Ge2TiF8 (space group No. 12) by vdW-DF-cx (remark: doubtful: it includes the strain energy of another functional's geometry) → ΔH_f -2.72 eV atom⁻¹
sodium lithium telluride NaLiTe (space group No. 129) by rSCAN (remark: doubtful) → electron effective mass m* 0.45 mₑ
SnGe8Pb3 (space group Pmm2) by vdW-DF-cx (remark: doubtful: it includes the strain energy of another functional's geometry) → ΔH_f 0.19 eV atom⁻¹
barium zinc fluoride Ba2ZnF6 (space group No. 164), +1.5% uniaxial strain along [0001] by HISS → computed band-gap energy 9.40 eV
CoPdNi2 intermetallic (space group No. 160), +2.4% biaxial strain in the (0001) plane by PBEsol+DMFT → maximum long-time d-shell magnetic moment in the paramagnetic phase 1.346 μ_B, instantaneous d-shell moment (maximum over sites) 1.810 μ_B, QP mass enhancement 2.928
Zr4FePd (space group P4/mmm) by GGA-PBEsol → transverse elastic wave velocity in the polycrystal 2.261 km s⁻¹, elastic-constant Debye temperature T_D 286.9 K
strontium titanium lead oxide Sr3Ti2PbO9 (space group No. 164) by r²SCAN (remark: doubtful) → directionally averaged hole effective mass (harmonic mean) 1.174 mₑ
Pb5S2SeTe2 (space group No. 12) by GGA-PBEsol → mean atomic volume 29.1 Å³/atom
Al4NP2As (space group No. 115) by GFN1-xTB (tight binding) → min. optical phonon freq. at Γ (imag. as negative) 62.43 cm⁻¹
ScZn3 intermetallic (space group No. 194) by r²SCAN → phonon-limited in-plane resistivity ρ_ab at 300 K 24.23 μΩ·cm, ρ_c (phonon-limited, 300 K) 18.66 μΩ·cm, electron-phonon mass enhancement parameter λ 0.394, electronic mean free path ℓ at 300 K 6.544 nm
BiAsTe3 (space group No. 11) by GGA-PBEsol (remark: without LO-TO splitting) → highest phonon wavenumber at q = 0 (without LO–TO splitting) 190 cm⁻¹
PbAs2S4 (space group No. 166) by LDA → computed minimum direct band gap 0.573 eV
indium aluminum oxide InAlO3 (space group No. 160) by PBEsol+D3(BJ) (remark: without LO-TO splitting) → highest phonon wavenumber at q = 0 (without LO–TO splitting) 663 cm⁻¹
Cs2BaZn2Se3S (space group No. 8) by r²SCAN+rVV10 (remark: doubtful) → directionally averaged hole effective mass (harmonic mean) 0.914 mₑ
Ti2AgAu5 intermetallic (space group No. 65) by r²SCAN → near-Fermi-level density of states (DOS, window half-width ≈ 0.4 eV) 0.681 states/eV per atom, maximum zone-centre vibrational frequency of the computational cell 194.8 cm⁻¹
GaS (gallium(II) sulfide) (space group No. 166), +2.25% shear strain between [11-20] and [0001] by LDA → min. optical phonon freq. at Γ (imag. as negative) 71.85 cm⁻¹